(101) Al$_{2}$GeSe surface (I$\bar{4}$2d), top layer half a layer of Al, then Se, from the bulk band edges by HSE06 -> ionisation energy 5.2 eV
Bi$_{6}$O$_{8}$S (R$\bar{3}$), oxygen-site vacancy (VO), 6c lattice site at (0, 0, 0.4) in reduced coordinates by DD-RSH-CAM (remark: further charges may be stable; The perfect crystal gains by a distortion that a defect or a carrier set off in another calculation, so it is probably unstable at 0 K, and these numbers are for the undistorted form) -> transition level (+2/0) above E$_{v}$ 2.77 eV, transition level (+2/0) below E$_{c}$ 0.55 eV
cadmium pertechnetate (P$\bar{3}$m1) by r²SCAN+rVV10 -> shortest Tc–O distance 1.69 Å, shortest Cd–O distance 2.25 Å
BaSi$_{6}$ON$_{8}$ (Imm2), oxygen-site vacancy (VO) by r²SCAN with HSE06 band edges (remark: further charges may be stable) -> ZPL (h⁺ capture at q = -1) 4.68 eV, reorganisation energy λ for hole capture by a centre of charge -1 0.89 eV, average vibrational quantum for hole capture by a center of charge -1 85 meV, lower limit of the Huang-Rhys parameter for hole capture at q = -1 10.5, classical hole capture barrier (q = -1) 4.02 eV, E$_{em}$ (radiative h⁺ capture, initial charge -1) 3.79 eV